Formula & Symmetry & Case & Method & Remark & Total spin magnetic moment of the cell [μ_B] & Maximum atom-resolved spin moment [μ_B] \\
\hline
GaNbC2 & P6_3mc & neutral Ga monovacancy, periodic cell with 32 atoms & PBE+rVV10L & - & 1.05 & 0.122 \\
CdZn5STe5 & P3m1 & In dopant on a Cd site, on 1 of 4 sublattice sites & PBEsol & doubtful: the moment doesn't fit the electron count, so bands are partly filled on this k-mesh & 0.556 & 0.076 \\
KNaSbNbO6 & F-43m & neutral Na-on-Nb antisite defect, periodic cell with 40 atoms & SCAN & doubtful: the moment doesn't fit the electron count, so bands are partly filled on this k-mesh & 3.333 & 0.331 \\
SnSi5C6 & P3m1 & neutral C interstitial, periodic cell with 36 atoms & PBEsol & doubtful: the moment doesn't fit the electron count, so bands are partly filled on this k-mesh & 1.842 & 0.336 \\